DFT results

r²SCAN+rVV10 gives a surface Si atom (bonded to 3 Si, and to C of the adsorbate; 0.4 Å below the adsorbate-free surface's top heavy atom) beside intact adsorbed hexafluoroacetylacetone (enol) on adsorbate-free Si(100) with buckled Si-Si dimers in a p(2×2) arrangement (at a coverage of 0.85/nm²) a minimum Si–Si bond length of 2.34 Å, an upper end of the Si–Si bond-length range of 2.37 Å and a Si–C bond length to the adsorbate of 1.95 Å.

transition-state theory on rev-vdW-DF2//r²SCAN+rVV10 predicts that the reaction Ru(EtCp)(dmpd) → C14H19Ru* + H* (by C-H scission; Ru(EtCp)(dmpd) = (2,4-dimethylpentadienyl)(ethylcyclopentadienyl)ruthenium) at a full inhibitor layer of butanethiol (bound by BuSH → C4H9S* + ½ H2; 5.7 per nm²), less one molecule per cell, on bare Ru(0001) (1.57 nm² cell, gas at 10 Pa) (remark: not checked against measurements; a higher saddle may lie on the way; assumes that the H is carried off; with estimated vibrations) has a lg(r_net / s⁻¹) per site, competing pathways excluded, T = 150 °C of -25.5, a lg(r_net / s⁻¹) per site, competing pathways excluded, T = 250 °C of -20.9 and a lg(r_net / s⁻¹) per site, competing pathways excluded, T = 350 °C of -17.7.

DFT-r2SCAN predicts that Ta [Im-3m] (in shear on (001) along [100], other stresses relaxed) has a relative change in shear-plane spacing at 1.4% shear strain of 0.0 %, a relative change in shear-plane spacing at 3.5% shear strain of 0.0 %, a relative change in shear-plane spacing at 7% shear strain of 0.1 %, a relative change in shear-plane spacing at 10.5% shear strain of 0.0 %, a relative change in shear-plane spacing at 14% shear strain of 0.2 % and a relative change in shear-plane spacing at 17.5% shear strain of 0.6 %.

a collision-limit estimate on ωB97M-V//PBE0-D3(BJ) with Lindemann falloff gives the gas-phase reaction CH3CH(CH3)NCHCHNH → CH3CHNCHCHNH + CH3 (remark: not checked against measurements) a decadic logarithm of the maximum rate coefficient in s⁻¹ at 300 °C in 100 Pa of N2 of -8.1.

ωB97M-V//ωB97X-D3(BJ) predicts that the gas-phase dissociation RuF(CO)2 → Ru(CO)2 + F (remark: not checked against measurements) has a bond dissociation energy at 0 K of 4.86 eV.

PBE0-D3(BJ) predicts that gaseous ZrCl4(PH3) has a magnitude of the dipole moment of 4.33 D, an orbital energy of the HOMO of -8.54 eV, a calculated HOMO-LUMO energy gap of 6.03 eV, a ZPE of 83.2 kJ mol⁻¹, a S⦵(298 K) of 442 J/(mol K) and a strongest infrared absorption peak, harmonic wavenumber of 404 cm^-1.

r²SCAN+rVV10 on r²SCAN geometries gives an Ru atom dissolved interstitially in amorphous Si4O5N2 (charge q = +3, E_F − E_VBM = E_g/2, mean of the per-cell minimum-energy sites) (remark: not checked against measurements; a learned potential made the glass) a solution energy with respect to elemental bulk Ru of 8.35 eV and an insertion energy relative to an isolated Ru atom of 1.68 eV.

HSE06 on r²SCAN+rVV10 geometries predicts that magnesium- and tantalum-codoped wurtzite AlN, with 16.7% and 8.33% of cation sites occupied, respectively (cell and ions relaxed to zero stress, single Al36Mg8Ta4N48 SQS cell) (remark: this method missed its lab check) has a calculated band-gap energy (counting any defect levels) of 3.17 eV.

rev-vdW-DF2 predicts that NH2NH adsorbed on Mo(110) precovered with 2.3 (Cp) per nm² (1.75 nm² cell) (remark: this method missed its lab check on clean surfaces) has a formation energy relative to NH3(g) and H2(g) of -0.12 eV.

PBEsol ΔSCF on r²SCAN geometries gives In on Ga's site next to interstitial Ga in beta-Ga2O3 [C2/m] (charge +1, on the Ga site with 6 O at 1.94 to 2.07 Å, atom: O with 3 Ga at 1.86 to 2.04 Å and 1 In at 2.20 Å, 2.0 Å from the defect) (remark: such values missed their lab check) an O 1s core-level shift relative to the same site in the perfect crystal of 0.19 eV and an O 1s core-level shift with respect to the site-averaged pristine bulk value of 0.30 eV.

a collision-limit estimate on r²SCAN-D4//PBE0-D3(BJ) predicts that the gas-phase reaction BCl2(OMe) → BCl2 + OMe (remark: not checked against measurements) has a log10 of the upper limit to the high-pressure-limit rate constant (s⁻¹) at 200 °C of -39.5, a log10 of the upper limit to the high-pressure-limit rate constant (s⁻¹) at 300 °C of -29.3 and a log10 of the upper limit to the high-pressure-limit rate constant (s⁻¹) at 400 °C of -22.2.

PBE0-D3(BJ)//ωB97X-D3(BJ) predicts that the reactant complex of the gas-phase abstraction Ru(cymene)(chd) + OH → Ru(cyclo[C(CH(CH3)2)CHCHC(CH2)CHCH])(chd) + H2O (doublet; chd: 1,3-cyclohexadiene, cymene: p-cymene) (remark: not checked against measurements) has an enthalpy at 298 K with respect to the infinitely separated reactants of -130.2 kJ mol⁻¹.

r²SCAN ΔSCF on r²SCAN+rVV10 geometries gives a Hf atom (in C9H24HfN3; bonded to 3 N, and to 2 O of the surface) of the adsorbed product of the step O-H* + Hf(NEtMe)4 → O-Hf(NEtMe)3* + HNEtMe on hydroxylated (-111) surface of monoclinic HfO2 with 2.3 terminal and 2.3 bridging OH groups per nm² (at a coverage of 0.76/nm²) (remark: its lab check passed, but had no case like this; the product may have lower forms; less sure for a transition metal in a compound) a Hf 4f7/2 CLS relative to the substrate component of -0.70 eV, a Hf 4f7/2 BE shift from the substrate line (initial-state part only) of -0.67 eV and a final-state relaxation term in BE(Hf 4f7/2) − BE(substrate Hf 4f7/2) of -0.03 eV.

rev-vdW-DF2//r²SCAN+rVV10 gives α-quartz SiO2(0001) with 9.7 geminal silanols per nm², after replacing 6.3 OH per nm² by F (1.44 nm² cell) a ΔE_vac vs. the unmodified surface (referenced to the potential deep in the slab) of 0.46 eV.

r²SCAN with HSE06 band edges predicts that substitutional iridium on the zirconium site (IrZr) in zirconia [#137] (remark: a further charge may be stable) has a most positive stable charge state of 7 e and a lower limit of the stable charge states of -3 e.

RPBE ΔSCF on r²SCAN+rVV10 geometries predicts that a surface W atom (bonded to H and 10 W; level with the adsorbate-free surface's top heavy atom) beside intact adsorbed SiMe3(NHSiMe3) on clean W(110) surface (at a coverage of 0.88/nm²) (remark: its lab check passed, but had no case like this; at best metastable, as a reacted form is lower) has a BE(W 4f7/2) relative to the Fermi edge with single-line experimental calibration of 31.17 eV and a W 4f7/2 CLS relative to the substrate component of -0.22 eV.

rev-vdW-DF2 gives CHCC adsorbed on Si-terminated ZrSi2(021) (axes c < a < b) a total net Bader charge summed over the adsorbate atoms of -1.96 e, a ΔΦ_ads at an area of 0.92 nm² per adsorbate of -0.33 eV and a highest harmonic vibrational frequency of the adsorbate of 3029 cm^-1.

HISS gives a single N-for-O substitution in an amorphous oxide with cation composition In:Ga:Zn = 5:1:3 (O site with bonds of 1.92 Å to Ga, 2.14 Å to Zn, and 2.26 and 2.28 Å to In before substitution) (remark: a learned potential made the glass; not checked against measurements, and a related check on crystals missed; a single hole may be bound too weakly; one site in one model) a correlation energy U of -1.34 eV.

r²SCAN+rVV10 predicts that Gd-doped wurtzite GaN with Gd on 8.33% of cation sites ((0001) thin film under -3% biaxial strain, one quasirandom Ga44Gd4N48 supercell, monodomain state) (remark: not checked against measurements) has a piezoelectric constant e33 of 0.52 C/m², a piezoelectric constant e31 of -0.70 C/m², a piezoelectric constant e15 of -0.51 C/m² and an effective thin-film piezoelectric coefficient e31,f of -0.86 C/m².

DFT-r2SCAN gives the C_O substitutional defect near the amorphous SiO2–amorphous InGaZnO4 interface, model 2 (depth in a-InGaZnO4 = 4.0 Å, relative to interface 1) (remark: one site in one model; one charge is only metastable; includes a wider rearrangement of the stack; an unsure charge correction; the same calculation in HSE06 missed its lab check) a defect level (+4/+3) above E_V of a-InGaZnO4 of 3.61 eV.

DFT-r2SCAN predicts that In-doped wurtzite AlN with In on 16.7% of cation sites ((0001) growth plane, +1% biaxial strain, disorder represented by a single quasi-random Al40In8N48 supercell) (remark: not checked against measurements) has an ε_⊥(0) relative to c at fixed strain of 8.64 and an ε_33^S (static) of 10.02.

PBEsol ΔSCF on r²SCAN+rVV10 geometries gives an O atom (in C10H14IrO4; bonded to C and Ir; O-C 1.28 Å, O-Ir 1.99 Å; one of 2 alike) of the adsorbed product of the step O-H* + Ir(acac)3 → O-Ir(acac)2* + Hacac on hydroxylated α-Al2O3(0001) slab carrying 15.3 bridging OH groups per square nanometer of surface (at a coverage of 0.73/nm²) (remark: not checked against measurements; the product may have lower forms) a core-level O 1s binding-energy shift (relative to O bonded to C and Ir in gaseous Ir(acac)3) of -0.64 eV.

DFT-r2SCAN gives an H atom (neighbours Zn at 1.67 Å (which has 3 O), In at 1.84 Å (4 O); nearest O at 2.73 and 2.84 Å) at interstitial H (charge -1; as H on metal; nearest metals Zn at 1.7 Å, In at 1.8 Å, In at 3.1 Å, Zn at 3.1 Å and In at 3.3 Å) in amorphous oxide of In and Zn in the atomic ratio 1:1 (remark: such values missed their lab check, which had only other elements; a learned potential made the glass; usually not the lowest form at this charge; includes a lasting rearrangement of the glass) a ²H NMR quadrupolar coupling parameter C_Q of 0.082 MHz and an electric-field-gradient (EFG) asymmetry η of 0.13.

DFT-r2SCAN gives an O atom (bonded to 2 Ga and 1 Zn; 2.79 Å from the defect) at interstitial H (charge -1; as H on metal; nearest metals Ga at 1.6 Å, Ga at 2.2 Å, Ga at 3.2 Å, Ga at 3.3 Å and In at 3.4 Å) in amorphous In-Ga-Zn-O (In:Ga:Zn = 1:4:1) (remark: such values missed their lab check; a learned potential made the glass; usually not the lowest form at this charge; includes a lasting rearrangement of the glass) a ¹⁷O quadrupole coupling C_Q (eQV_zz/h) of 5.69 MHz and an electric-field-gradient (EFG) asymmetry η of 0.41.

r²SCAN+rVV10 predicts that atomic H adsorbed on Si0.5Ge0.5(100), with OH on each dimer's Si and H on its Ge, on alternate sides of the row (surface coverage 0.82 /nm²) (remark: one random arrangement of the alloy; a bond of the surface opens) has a shortest H(adsorbate)-Si(surface) bond length of 1.50 Å.

r²SCAN+rVV10 predicts that polar orthorhombic (Pca21) Hf0.5Zr0.5O2 with Sc on 12.5% of the cation sites and compensating vacancies on 3.12% of the O sites ((001) growth plane, -2% biaxial strain, disorder represented by a single quasi-random Hf14Zr14Sc4O62 supercell) (remark: the polar phase is strongly distorted) has an effective CN of Sc of 6.3, an average bond distance of Sc to its bonded neighbors of 2.121 Å, an effective CN of Hf of 6.7, an average bond distance of Hf to its bonded neighbors of 2.111 Å, an effective CN of Zr of 6.6 and an average bond distance of Zr to its bonded neighbors of 2.130 Å.

harmonic transition-state theory on optB88-vdW//rev-vdW-DF2 gives H atom transfer from adsorbed CH2CCH to the Al-terminated RuAl(100) surface, leaving CHCCH* (remark: the same calculation in rev-vdW-DF2 missed its lab check on barriers) a log₁₀ of the forward rate constant k_f (s⁻¹) at 200 °C of -2.3, a log₁₀ of the forward rate constant k_f (s⁻¹) at 300 °C of 0.4, a log₁₀ of the forward rate constant k_f (s⁻¹) at 400 °C of 2.3 and a log10 of the reverse rate coefficient in s⁻¹ per surface site at 300 °C, for unit coverages of the reacting species of 2.4.

DFT-r2SCAN gives an O atom (neighbours Zn at 1.95 Å (which has 4 O), Zn at 1.96 Å (4 O), Zn at 2.06 Å (5 O), In at 2.08 Å (3 O); 4.86 Å from the defect) at an O vacancy holding one H (charge 0; as H on metal; the missing O was bonded to 3 Zn; nearest metals Zn at 1.6 Å, Zn at 1.7 Å, Zn at 2.8 Å, Zn at 3.1 Å and In at 3.2 Å) in amorphous oxide of In and Zn in the atomic ratio 1:2 (remark: not checked against measurements; a learned potential made the glass; this form is never the stable one in HSE06) an A_iso(¹⁷O) of -33.9 MHz, a ¹⁷O hyperfine tensor eigenvalue closest to zero of -20.2 MHz, a principal ¹⁷O hyperfine coupling constant of intermediate magnitude of -20.5 MHz and a ¹⁷O HFC tensor principal value of greatest magnitude of -60.9 MHz.

rev-vdW-DF2 gives the band of the O-H stretch of hydrogen-bonded OH bonded to Si (3 modes per cell) at the reacting site before the step O-H* + SiMe3(NMe2) → O-SiMe3* + HNMe2 on OH-terminated 4H-SiC(0001) (one OH per surface Si atom) (cell area 1.0 nm²) (remark: an idealized termination) a mean bond length ⟨r⟩ of the stretching bonds of 0.983 Å.

ωB97M-V//ωB97X-D3(BJ) predicts that the gas-phase dissociative electron attachment e⁻ + HfCl3(OMe) → HfCl3 + OCH3⁻ (remark: not checked against measurements) has a reaction threshold energy from thermochemistry at 0 K of 3.88 eV.

rev-vdW-DF2 gives the reaction MoHCp2* → MoH(Cp)* + (Cp)* on Si-terminated Mo3Si(110) a transition-state Mo–C bond length for the bond being broken of 2.52 Å, an imaginary frequency of the transition state (magnitude, rigid slab) of 50 cm^-1, a Bader charge on the adsorbate in the transition state (net) of -1.49 e and a ΔE_ZPE‡ for the forward reaction of -0.13 eV.

ωB97M-V//PBE0-D3(BJ) predicts that the gas-phase reaction PH2(NHMe) → PH2 + NHMe (remark: not checked against measurements) has a bond strength as the dissociation enthalpy at T = 298 K of 305.9 kJ mol⁻¹, a ΔG (298 K, 1 bar) of 257 kJ mol⁻¹, a ΔG (500 K, 1 bar) of 223 kJ mol⁻¹ and a ΔG (700 K, 1 bar) of 190 kJ mol⁻¹.